Computed values

Within DFT (r2SCAN), ordered In0.25Ga0.75As [Pm-3m] (remark: doubtful: the cell and its end members may not have kept one structure) is found to have a ΔE_mix vs. Fm-3m InAs and Fm-3m GaAs of 35.68 meV/atom.